Calculated properties

Compound; Symmetry; Case; Theory; Result
VCo3; Pm-3m; Pd substituting for Co, 1 in 24; HSE06 hybrid DFT; density of states within about 0.4 eV of the Fermi level 0.404 states/eV per atom
BaAg2Al; -; thin film exposing the (11-20) face, approximately 11 Å thick, indexed in the unit cell of the ordered structure; DFT (PBEsol); density of states within about 0.2 eV of the Fermi level 0.776 states/eV per atom